Within MACE-MPA-0 (machine-learned potential), neutral antisite Ge on the Ni sublattice (next to 1 Ge, 4 Ni and 5 Si) in Ni3GeSi2 (P2_1/m, #11) (24-atom simulation cell, with respect to the elemental phases) is found to have a formation energy of 2.7 eV.

Within PBEsol, a neutral Si vacancy (site 2 of 5) in Mo4Ge3Si5 (P4mm) (48-atom cell, from the pure elements) is found to have a formation energy of 2.4 eV.